Calculated properties

HgCd3Se2Te2 (Cmm2) / mTASK / harmonic mean of the directional hole effective masses 0.243 m₀
Be2Sn2PAs3 (#5) / GGA-PBEsol / harmonic mean of the directional hole effective masses 0.167 m₀ / polycrystalline shear modulus in the Voigt-Reuss-Hill approximation 44.77 GPa / VRH Young's modulus 110.6 GPa / VRH Poisson's ratio 0.235 / polycrystalline longitudinal sound velocity 5.092 km/s
NaNb3O8 (C2/c) / GGA-PBEsol (remark: doubtful) / harmonic mean of the directional hole effective masses 3.023 m₀
CsSnSb (#156) / PBEsol+D3 / harmonic mean of the directional hole effective masses 0.157 m₀
Ca2TiO4 (#55) / vdW-DF3-opt1 / harmonic mean of the directional hole effective masses 1.225 m₀
Sc2YN3 (#11) / r²SCAN / harmonic mean of the directional hole effective masses 0.360 m₀ / polycrystalline shear modulus in the Voigt-Reuss-Hill approximation 146.0 GPa / VRH Young's modulus 349.4 GPa / VRH Poisson's ratio 0.197 / polycrystalline longitudinal sound velocity 8.907 km/s
ZrSi2O6 (#12) / GGA-PBEsol (remark: doubtful) / harmonic mean of the directional hole effective masses 1.390 m₀
In2Ga3AsP4 (#44) / GGA-PBEsol / harmonic mean of the directional hole effective masses 0.144 m₀ / polycrystalline shear modulus in the Voigt-Reuss-Hill approximation 40.68 GPa / VRH Young's modulus 103.0 GPa / VRH Poisson's ratio 0.267 / empirical Vickers hardness estimate 6.142 GPa
Na2AuPO4 (#121) / GGA-PBEsol / harmonic mean of the directional hole effective masses 1.633 m₀
K2H2I3Br (#156) / GGA-PBEsol / harmonic mean of the directional hole effective masses 1.253 m₀ / largest normal-mode wavenumber at the simulation cell's Brillouin-zone center 1407 cm⁻¹ / mixing enthalpy with respect to P63/mmc KHBr2 and P63/mmc KHI2 1.951 meV atom⁻¹
Ga2BP3 (#36) / GGA-PBEsol / harmonic mean of the directional hole effective masses 0.295 m₀ / polycrystalline shear modulus in the Voigt-Reuss-Hill approximation 72.79 GPa / VRH Young's modulus 177.8 GPa / largest normal-mode wavenumber at the simulation cell's Brillouin-zone center 702.8 cm⁻¹ / mixing enthalpy with respect to P63mc GaP and P63mc BP 78.63 meV atom⁻¹ / VRH Poisson's ratio 0.222
ordered Rb0.8Na0.2H (#166) / GGA-PBEsol (remark: doubtful) / harmonic mean of the directional hole effective masses 1.458 m₀
CdAt3 (#5) / WC (remark: doubtful) / harmonic mean of the directional hole effective masses 1.025 m₀
Rb2K3LiO2Te (#25) / GGA-PBEsol (remark: doubtful) / harmonic mean of the directional hole effective masses 2.328 m₀
SrCaSc4O8 (#216) / r2SCAN+D3(BJ) / harmonic mean of the directional hole effective masses 1.587 m₀ / largest normal-mode wavenumber at the simulation cell's Brillouin-zone center 655.3 cm⁻¹ / mixing enthalpy with respect to Fd-3m CaSc2O4 and Fd-3m SrSc2O4 3.574 meV atom⁻¹
Li4TeS3 (P1) / r2SCAN+D3(BJ)-ATM / harmonic mean of the directional hole effective masses 0.867 m₀